rhombohedral indium telluride In7Te10 (R32), Pb replacing Te (Pb_Te) (site 4 of 5), 1 in 20 by HSE06 (remark: doubtful: it includes the strain energy of another functional's geometry) → substitution energy 1.61 eV
In2Ga2AsSb3 (Pm), Te substituting for Sb (site 3 of 3), 1 in 12 by HSE06 (remark: doubtful: it includes the strain energy of another functional's geometry) → substitution energy 0.06 eV
cubic V7Co intermetallic (Im-3m), Ti replacing vanadium (Ti_V) (next to 8 V), 1 in 28 by GGA-PBEsol → substitution energy 0.48 eV
Ruddlesden-Popper dibarium stannate (I4/mmm), Au replacing Sn (Au_Sn), 1 in 5 by optB86b-vdW (remark: doubtful: it includes the strain energy of another functional's geometry) → substitution energy 5.88 eV
monoclinic barium lanthanum tantalum oxide Ba2LaTaO6 (C2/m), Sc replacing Ta (Sc_Ta), 1 in 4 by HSE06 (remark: doubtful: it includes the strain energy of another functional's geometry) → substitution energy 5.56 eV
monoclinic Mg6Sn5Bi intermetallic (C2/m), Sb replacing Sn (Sb_Sn) (site 3 of 3), 1 in 10 by r²SCAN → substitution energy -0.11 eV
CuCo3Ni2S8 (R3m), Mn substituting for Ni (4-fold site), 1 in 4 by GGA-PBEsol → substitution energy 0.15 eV
monoclinic Bi2S3O12 (C2/c), Nb replacing S (Nb_S) (site 1 of 2), 1 in 6 by SCAN+rVV10 (remark: doubtful: it includes the strain energy of another functional's geometry) → substitution energy -1.20 eV
L21 Co2MnGa, Au replacing Mn (Au_Mn), 1 in 8 by r²SCAN → substitution energy 1.43 eV
trigonal YAgAl intermetallic (P31m), Mg replacing Ag (Mg_Ag) (next to 6 Al and 3 Y), 1 in 9 by optPBE-vdW (remark: doubtful: it includes the strain energy of another functional's geometry) → substitution energy 0.73 eV
stannite-type Cu2HgSnS4, Pt replacing Sn (Pt_Sn), 1 in 5 by HSE06 (remark: doubtful: it includes the strain energy of another functional's geometry) → substitution energy 2.31 eV
hexagonal CaPd3Au2 intermetallic (P6/mmm), Cd replacing Ca (Cd_Ca), 1 in 6 by HSE06 (remark: doubtful) → substitution energy 2.43 eV
monoclinic lanthanum copper silicide La2CuSi2 (C2/m), Sb replacing Si (Sb_Si) (3-fold site), 1 in 12 by HSE06 → substitution energy -0.37 eV
ScBi3Sb2Te9 (P3m1), Sn substituting for Bi (site 3 of 3), 1 in 9 by HSE06+D3(BJ) (remark: doubtful: it includes the strain energy of another functional's geometry) → substitution energy 0.01 eV
K2CaHfSe4 (P2/m), Rb substitutional on K (site 2 of 2), 1 in 8 by optB88-vdW (remark: doubtful: it includes the strain energy of another functional's geometry) → substitution energy 0.20 eV
trigonal magnesium zinc telluride MgZn5Te6 (P3m1), Sb replacing Te (Sb_Te) (site 5 of 6), 1 in 18 by HSE06 (remark: doubtful: it includes the strain energy of another functional's geometry) → substitution energy 1.97 eV
cubic La4PoTe3 (Pm-3m), Sn replacing Po (Sn_Po), 1 in 4 by PET-MAD-S 1.6 (machine-learned potential) → substitution energy 0.33 eV
tetragonal WMo2Cr intermetallic (P4mm), Re replacing W (Re_W), 1 in 8 by PET-OMat-S (machine-learned potential) → substitution energy 0.07 eV
orthorhombic Cs5Nb2S4Cl9 (Immm), vanadium replacing Nb, 1 in 4 by MACE-MPA-0 (machine-learned potential) → substitution energy 1.34 eV
monoclinic Sr2Pd2In3 intermetallic (C2/m), Cd replacing In (Cd_In) (4-fold site), 1 in 12 by HSE06 → substitution energy 0.31 eV
cubic zinc telluride, Pd replacing Zn (Pd_Zn), 1 in 16 by r²SCAN → substitution energy 1.83 eV
tetragonal Y4Rh3Pt intermetallic (P4/mmm), Al replacing Pt (Al_Pt), 1 in 4 by GGA-PBEsol → substitution energy 1.76 eV
SrPdP (I41md), B substituting for P, 1 in 10 by HSE06 → substitution energy 2.59 eV
tetragonal Ca2Ir4Ga3Al intermetallic (P-4m2), In replacing Ga (In_Ga) (4-fold site), 1 in 12 by GGA-PBEsol → substitution energy 0.86 eV